Simulation summary

An atomically thin sheet of MoVS$_{3}$Se was studied in MGGAC, where its density of states within about 0.4 eV of the Fermi level equals 0.517 states/eV per atom.